r2SCAN gives an O atom (bonded to 1 In, 1 Ga and 1 Zn; 3.81 Å from the defect) at an O vacancy (charge +2; the missing O was bonded to 2 In, 1 Ga and 1 Zn; nearest metals In at 2.3 Å, Zn at 2.5 Å, In at 3.0 Å, Ga at 3.3 Å and Ga at 3.4 Å) in a-InGaZnO4 cooled at a rate of 270 × 10¹² K/s (remark: such values missed their lab check; a learned potential made the glass; includes a lasting rearrangement of the glass) a quadrupole coupling C_Q of ¹⁷O of 3.47 MHz and a field-gradient asymmetry η of 0.41.